Simulation summary

Formula & Space group & System & Theory & Remark & Result \\
\hline
ZrTiW$_4$ & F$\bar{4}$3m & - & PET-OMAD-S (machine-learned potential) & - & mean atomic volume 17.5 Å^3/atom \\
BaIn$_2$P$_2$ & R$\bar{3}$m & - & DFT-r2SCAN & without LO-TO splitting & highest phonon wavenumber at q = 0 (without LO–TO splitting) 267 cm-1 \\
TaMo$_4$W & Amm2 & - & DFT-PBEsol & - & incompressibility 276 GPa \\
Ba$_3$Lu$_2$Se$_6$ & I4/mmm & - & vdW-DF2 & - & mean atomic volume 35.2 Å^3/atom \\
PtSi$_4$C$_4$Sn & P3m1 & +0.5% (11$\bar{2}$0) biaxial strain & PET-OMat-S (machine-learned potential) & - & mean atomic volume 13.1 Å^3/atom \\
BaCaAu2Zn2 & P-3m1 & - & PET-MAD-S 1.6 (machine-learned potential) & - & G$_H$ 16.19 GPa; VRH Young's modulus 43.49 GPa; elastic modulus C$_{11}$ 84.26 GPa; elastic modulus C$_{12}$ 43.86 GPa; elastic modulus C$_{13}$ 37.80 GPa; elastic modulus C$_{33}$ 42.87 GPa \\
Y$_3$Sb$_2$Te & P$\bar{3}$m1 & - & DFT-r2SCAN & - & intrinsic resistivity at 300 K 22.3 uOhm cm \\
MoNi$_5$ & Cmmm & at p = 8 GPa & r2SCAN+SOC & - & density of states within about 0.2 eV of the Fermi energy 0.847 states/eV per atom \\
HfCo$_2$Si$_2$ & I4/mmm & - & DFT (LDA) & - & density of states within about 0.2 eV of the Fermi energy 0.525 states/eV per atom \\
BaSn2O3 & Imma & - & DFT-PBEsol & - & lowest q = 0 optical phonon frequency ν$_{opt}$ (minus sign if imaginary) -30.82 cm-1 \\
Ta3ZrTi2N6 & P4/mmm & - & DFT-r2SCAN & - & mean atomic volume 10.5 Å^3/atom \\
LuCuO$_2$ & P6$_3$/mmc & - & DFT-PBEsol & - & direction-averaged hole mass m$_h$ (harmonic mean) 1.388 m_e; G$_H$ 36.99 GPa; VRH Young's modulus 101.6 GPa; elastic modulus C$_{11}$ 195.8 GPa; elastic modulus C$_{12}$ 68.11 GPa \\
AuGaSTe & Cc & - & DFT-PBEsol & without LO-TO splitting & highest phonon wavenumber at q = 0 (without LO–TO splitting) 367 cm-1 \\
CaMg$_5$P$_4$ & P$\bar{3}$m1 & +2.4% (0001) biaxial strain & DFT-PBEsol & - & strain energy E$_s$ 10.01 meV per atom; average in-plane stress (tensile positive) 3.178 GPa \\
ZnAl$_2$SnP$_4$ & I$\bar{4}$2m & - & DFT-PBEsol & - & electron effective mass m* 0.40 m_e \\
Ti2AlCu & P4/mmm & on the lattice of Ti2AlAg & N12 & - & lowest q = 0 optical phonon frequency ν$_{opt}$ (minus sign if imaginary) 146.5 cm-1 \\